Within vdW-DF3-opt2, rhombohedral GaGe4SCl (space group R3m, No. 160) is found to have a calculated band-gap energy of 0.00 eV.

Ca3SbN (space group P63/mmc) was studied in DFT-HSE06, where its calculated band-gap energy equals 1.23 eV.

Y2TcH6 (space group Fm-3m) was studied in DFT-PBEsol, where its net magnetization equals 0.00 μB per atom.

trigonal Tl3IF2 (space group P-3m1, No. 164) was studied in DFT-r2SCAN, where its net magnetization equals 0.00 μB per atom.

tetragonal TlAlTe2 (space group I4/mcm, No. 140) was studied in DFT-HSE06, where its calculated band-gap energy equals 1.01 eV.

ZrAl3-type Pd3Tl was studied in DFT-r2SCAN, where its net magnetization equals 0.00 μB per atom.

Within DFT-r2SCAN, tetragonal HgMnS2 (space group P-4m2, No. 115) is found to have a net magnetization of 0.00 μB per atom.

cubic Zr3O4F4 (space group P-43m, No. 215) was studied in DFT-r2SCAN, where its ΔE_f equals -3.79 eV atom⁻¹.

tetragonal PdAgPb4 (space group I422, No. 97) was studied in isotropic Eliashberg theory in PBEsol, where its superconducting transition temperature from isotropic Eliashberg theory equals 1.4 K.

M-fergusonite SmTaO4 was studied in the free ion's multiplets, where its effective magnetic moment of the free f ion at room temperature equals 1.6 μ_B.

Ra3SnS4 (space group R3m) was studied in r²SCAN+rVV10, where its mass density equals 5.69 g/cc, its E_compound − E_competing phases equals 5 meV atom⁻¹ and its cohesive energy (E_coh) equals 4.47 eV atom⁻¹.

rhombohedral SrGaSbO (space group R3m, No. 160) was studied in TASK, where its calculated band-gap energy equals 1.78 eV.

Within DFT-r2SCAN, rhombohedral Ba2PbZrO6 (space group R32, No. 155) is found to have an atomic volume of 15.2 Å³ per atom.

Within DFT-r2SCAN, orthorhombic NaZr2TiN4 (space group Cmmm, No. 65) is found to have an atomic volume of 11.4 Å³ per atom.

NaMoO3 (space group Pm-3m) was studied in DFT-r2SCAN (remark: the magnetic order is undecided), where its net magnetization equals 0.03 μB per atom.

Within DFT-r2SCAN, BaSn2Te2S (space group Pm) is found to have a mass density of 5.46 g/cc, an E_compound − E_competing phases of 35 meV atom⁻¹ and a cohesive energy (E_coh) of 3.63 eV atom⁻¹.